Simulation summary

r²SCAN+rVV10 with HSE06 band edges gives Pb substituting for Cd in CdTe a zero-phonon energy for electron capture at a centre of charge +1 of 1.04 eV, a Franck–Condon shift for electron capture at charge +1 of 0.20 eV, an average phonon energy for electron capture in charge state +1 of 14 meV, a S (Huang–Rhys, lower bound) for e⁻ capture at q = +1 of 14.5, a classical electron capture barrier ΔE_b (initial charge +1) of 0.85 eV and an emission FWHM at 300 K for electron capture in charge state +1 of 0.25 eV.